DFT results

- S$_5$TeV$_2$W in Cm, monoclinic: PBEsol+DMFT maximum PM-phase persistent d-shell moment 0.554 Bohr magnetons, largest instantaneous d-electron local moment 1.871 Bohr magnetons, quasiparticle mass enhancement factor m*/m$_b$ 1.422
- NdNi4Ag in F-43m: PBEsol+DMFT maximum PM-phase persistent d-shell moment 0.169 Bohr magnetons, largest instantaneous d-electron local moment 1.015 Bohr magnetons, quasiparticle mass enhancement factor m*/m$_b$ 1.714
- Ti2CN in P-3m1: PBEsol+DMFT maximum PM-phase persistent d-shell moment 0.095 Bohr magnetons, largest instantaneous d-electron local moment 1.500 Bohr magnetons, quasiparticle mass enhancement factor m*/m$_b$ 1.142
- RuY$_3$Zn$_2$ in P4/mmm, tetragonal: PBEsol+DMFT maximum PM-phase persistent d-shell moment 0.060 Bohr magnetons, largest instantaneous d-electron local moment 1.448 Bohr magnetons, quasiparticle mass enhancement factor m*/m$_b$ 1.024
- Ni$_5$SbSn in P4/mmm, tetragonal, same cell size and shape as Pt$_5$SnSb: PBEsol+DMFT maximum PM-phase persistent d-shell moment 0.212 Bohr magnetons, largest instantaneous d-electron local moment 1.016 Bohr magnetons, quasiparticle mass enhancement factor m*/m$_b$ 1.892
- Cl$_6$PbRh in R$\bar{3}$m, rhombohedral, same cell size and shape as BaRhCl$_6$: PBEsol+DMFT maximum PM-phase persistent d-shell moment 0.595 Bohr magnetons, largest instantaneous d-electron local moment 1.385 Bohr magnetons
- Ga$_3$GeRh$_4$ in P4/mmm, tetragonal: PBEsol+DMFT maximum PM-phase persistent d-shell moment 0.066 Bohr magnetons, largest instantaneous d-electron local moment 1.176 Bohr magnetons, quasiparticle mass enhancement factor m*/m$_b$ 1.086
- CoFe$_2$Ni$_2$Pt in P4mm, tetragonal, (110) biaxial strain, ε = -0.8%: PBEsol+DMFT maximum PM-phase persistent d-shell moment 2.425 Bohr magnetons, largest instantaneous d-electron local moment 2.703 Bohr magnetons
- PtRhTi in Imm2, orthorhombic: PBEsol+DMFT maximum PM-phase persistent d-shell moment 0.129 Bohr magnetons, largest instantaneous d-electron local moment 1.552 Bohr magnetons, quasiparticle mass enhancement factor m*/m$_b$ 1.127
- CaO$_3$Pd in P6$_3$22, hexagonal: PBEsol+DMFT maximum PM-phase persistent d-shell moment 0.000 Bohr magnetons, largest instantaneous d-electron local moment 1.104 Bohr magnetons
- Al$_4$NiPt in P4/mmm, tetragonal: PBEsol+DMFT maximum PM-phase persistent d-shell moment 0.015 Bohr magnetons, largest instantaneous d-electron local moment 0.934 Bohr magnetons, quasiparticle mass enhancement factor m*/m$_b$ 1.030
- InPdPtSc in F$\bar{4}$3m, cubic: PBEsol+DMFT maximum PM-phase persistent d-shell moment 0.016 Bohr magnetons, largest instantaneous d-electron local moment 0.697 Bohr magnetons, quasiparticle mass enhancement factor m*/m$_b$ 1.006
- AlMo in Cm, monoclinic: PBEsol+DMFT maximum PM-phase persistent d-shell moment 0.152 Bohr magnetons, largest instantaneous d-electron local moment 1.764 Bohr magnetons, quasiparticle mass enhancement factor m*/m$_b$ 1.114
- CrNaS$_4$Ti in Cm, monoclinic, pressurized to 2.5 GPa: PBEsol+DMFT maximum PM-phase persistent d-shell moment 2.925 Bohr magnetons, largest instantaneous d-electron local moment 3.182 Bohr magnetons
- CaNi3Al2 in P6/mmm: PBEsol+DMFT maximum PM-phase persistent d-shell moment 0.037 Bohr magnetons, largest instantaneous d-electron local moment 0.941 Bohr magnetons, quasiparticle mass enhancement factor m*/m$_b$ 1.171
- CaGe$_3$Rh in I4mm, tetragonal: PBEsol+DMFT maximum PM-phase persistent d-shell moment 0.038 Bohr magnetons, largest instantaneous d-electron local moment 1.133 Bohr magnetons, quasiparticle mass enhancement factor m*/m$_b$ 1.022